DFT results

| formula | space group | functional | result |
|---|---|---|---|
| Cs3LaCl6 | C2/c | r²SCAN with spin–orbit coupling | spin splitting ΔEVB 0.00 meV; valence-band spin-splitting coefficient α 0.00 eV Å; spin-splitting energy ΔE (CB) 0.00 meV; conduction-band spin-splitting coefficient α 0.00 eV Å |
| Mn4CoZnN2 | P-6m2, hexagonal | r²SCAN | second-order elastic constant C11 234 GPa; second-order elastic constant C12 60.9 GPa; second-order elastic constant C13 68.6 GPa; second-order elastic constant C33 269 GPa; second-order elastic constant C44 90.2 GPa |